With DFT (LDA), we obtain for monoclinic In2AlGaP2As2 in Pm, No. 6 (superlattice with 1/1 periodicity) a mean atomic volume of 23.8 Å3/atom.

With DFT-PBE, we obtain for Ag2CuIn in Pmm2 a mean atomic volume of 17.6 Å3/atom.

Calculations on PdIr in P-6m2 (1 + 1 superlattice) with DFT-PBE yield a mean atomic volume of 14.9 Å3/atom.

Calculations on monoclinic InGaAl2AsP2Sb in Pm, No. 6 (superlattice with 3/3 periodicity) with PET-MAD-S 1.6 (machine-learned potential) yield a mean atomic volume of 24.4 Å3/atom.

Calculations on monoclinic Cd3ZnS2Se2 in Pm, No. 6 with PET-OMAD-S+D3(BJ) (machine-learned potential) yield a mean atomic volume of 24.1 Å3/atom.

With DFT-PBE, we obtain for Al2Ga2PAs2Sb in Cm (2 + 2 superlattice) a mean atomic volume of 24.5 Å3/atom.

Calculations on HfZr3N4 in Cmmm with MACE-MPA-0 (machine-learned potential) yield a mean atomic volume of 12.1 Å3/atom.

With DFT-PBEsol, we obtain for trigonal YScIn2Al2N6 in P3m1, No. 156 (superlattice with 1/1 periodicity) a mean atomic volume of 11.2 Å3/atom.